First-principles data

When Co2GeMn2SiTi2 (#115) is calculated with r²SCAN, the gap slope with pressure is 5.1 meV/GPa, the computed gap slope with log volume is -1.17 eV, the computed least direct gap slope with log volume is -1.17 eV and the hydrostatic bulk modulus is 230 GPa.
When CuLaO6RuSr (#7) is calculated with r²SCAN, the gap slope with pressure is -23.5 meV/GPa, the computed gap slope with log volume is 3.36 eV, the computed least direct gap slope with log volume is 2.92 eV, the log moment slope with log volume is 0.07 and the hydrostatic bulk modulus is 143 GPa.
When C8H8N18O8 (#2) is calculated with r2SCAN+rVV10, the gap slope with pressure is -60.0 meV/GPa, the computed gap slope with log volume is 1.05 eV, the computed least direct gap slope with log volume is 0.90 eV and the hydrostatic bulk modulus is 17.5 GPa.
When cerium(III) carbonate fluoride (#190) is calculated with r2SCAN+U, the gap slope with pressure is -5.0 meV/GPa, the computed gap slope with log volume is 0.55 eV, the computed least direct gap slope with log volume is 0.55 eV, the log moment slope with log volume is 0.03 and the hydrostatic bulk modulus is 110 GPa.
When double perovskite MnNiO6Tb2 is calculated with r2SCAN+U (remark: 4f levels left out; 4f moments left out), the gap slope with pressure is 8.1 meV/GPa, the computed gap slope with log volume is -1.59 eV, the log moment slope with log volume is 0.23 and the hydrostatic bulk modulus is 196 GPa.
When OsPS (#14) is calculated with r²SCAN, the gap slope with pressure is 0.9 meV/GPa, the computed gap slope with log volume is -0.19 eV, the computed least direct gap slope with log volume is -1.79 eV and the hydrostatic bulk modulus is 206 GPa.
When SrSnF6 (Fm-3m) is calculated with r²SCAN, the gap slope with pressure is 88.0 meV/GPa, the computed gap slope with log volume is -4.56 eV, the computed least direct gap slope with log volume is -4.56 eV and the hydrostatic bulk modulus is 51.8 GPa.
We ran r2SCAN+U on tavorite-type iron(III) hydroxide sulfate (#15) and found that its gap slope with pressure is 9.3 meV/GPa, its computed gap slope with log volume is -0.66 eV, its computed least direct gap slope with log volume is -0.70 eV, its log moment slope with log volume is 0.04 and its hydrostatic bulk modulus is 70.7 GPa.
We ran r2SCAN+U on Ce(OH)2Cl (P21/m) and found that its gap slope with pressure is -11.7 meV/GPa, its computed gap slope with log volume is 0.61 eV, its computed least direct gap slope with log volume is 0.60 eV, its log moment slope with log volume is 0.02 and its hydrostatic bulk modulus is 52.7 GPa.
We ran r²SCAN on CdSe4Zn3 (#215) and found that its gap slope with pressure is 59.7 meV/GPa, its computed gap slope with log volume is -3.66 eV, its computed least direct gap slope with log volume is -3.66 eV and its hydrostatic bulk modulus is 61.3 GPa.
When BaAgCuSe2 (Cmme) is calculated with r2SCAN+rVV10, the gap slope with pressure is -43.8 meV/GPa, the computed gap slope with log volume is 2.26 eV, the computed least direct gap slope with log volume is 1.55 eV and the hydrostatic bulk modulus is 51.6 GPa.
We ran r²SCAN on Cu2Se2Sr (#164) and found that its gap slope with pressure is 55.0 meV/GPa, its computed gap slope with log volume is -3.60 eV, its computed least direct gap slope with log volume is -3.60 eV and its hydrostatic bulk modulus is 65.4 GPa.
We ran r²SCAN on BO2TeY (#36) and found that its gap slope with pressure is -60.0 meV/GPa, its computed gap slope with log volume is 2.37 eV, its computed least direct gap slope with log volume is 2.69 eV and its hydrostatic bulk modulus is 39.4 GPa.
When MnS6Te2 (#12) is calculated with r2SCAN+rVV10, the gap slope with pressure is -52.2 meV/GPa, the computed gap slope with log volume is 1.24 eV, the computed least direct gap slope with log volume is 0.91 eV, the log moment slope with log volume is 0.22 and the hydrostatic bulk modulus is 23.7 GPa.
When AuNbO8P2 (#12) is calculated with r²SCAN, the gap slope with pressure is 8.0 meV/GPa, the computed gap slope with log volume is -0.11 eV and the hydrostatic bulk modulus is 13.6 GPa.
We ran r²SCAN on BMg2O5Rh (#55) and found that its gap slope with pressure is 15.8 meV/GPa, its computed gap slope with log volume is -2.75 eV, its computed least direct gap slope with log volume is -1.94 eV and its hydrostatic bulk modulus is 174 GPa.
We ran r2SCAN+U on Cs2Mo3Ni2O12 (#198) and found that its gap slope with pressure is -36.0 meV/GPa, its computed gap slope with log volume is 1.80 eV, its computed least direct gap slope with log volume is 1.67 eV, its log moment slope with log volume is -0.01 and its hydrostatic bulk modulus is 50.0 GPa.
We ran r2SCAN+rVV10 on SrCl2·6H2O (#150) and found that its gap slope with pressure is 116 meV/GPa, its computed gap slope with log volume is -2.84 eV, its computed least direct gap slope with log volume is -2.84 eV and its hydrostatic bulk modulus is 24.6 GPa.
We ran r2SCAN+rVV10 on LaAs2 (P21/c) and found that its gap slope with pressure is -20.3 meV/GPa, its computed gap slope with log volume is 1.38 eV, its computed least direct gap slope with log volume is 0.86 eV and its hydrostatic bulk modulus is 68.0 GPa.
When CrF6Y (#225) is calculated with r2SCAN+U, the gap slope with pressure is 26.2 meV/GPa, the computed gap slope with log volume is -2.51 eV, the computed least direct gap slope with log volume is -2.64 eV, the log moment slope with log volume is 0.06 and the hydrostatic bulk modulus is 95.8 GPa.
When LaMn3Rh4O12 (Im-3) is calculated with r2SCAN+U, the gap slope with pressure is 13.0 meV/GPa, the computed gap slope with log volume is -2.93 eV, the computed least direct gap slope with log volume is -2.80 eV, the log moment slope with log volume is 0.35 and the hydrostatic bulk modulus is 226 GPa.
We ran r²SCAN on Cu2ZnSiTeSe3 (Cm) and found that its gap slope with pressure is 55.4 meV/GPa, its computed gap slope with log volume is -3.70 eV, its computed least direct gap slope with log volume is -3.70 eV and its hydrostatic bulk modulus is 66.9 GPa.
We ran r²SCAN on F5GdK2 (#62) and found that its gap slope with pressure is 11.9 meV/GPa, its computed gap slope with log volume is -0.45 eV, its computed least direct gap slope with log volume is -0.44 eV, its log moment slope with log volume is 0.00 and its hydrostatic bulk modulus is 38.0 GPa.
We ran r2SCAN+rVV10 on Cs3GeSe3 (#15) and found that its gap slope with pressure is 86.4 meV/GPa, its computed gap slope with log volume is -1.27 eV, its computed least direct gap slope with log volume is -1.26 eV and its hydrostatic bulk modulus is 14.7 GPa.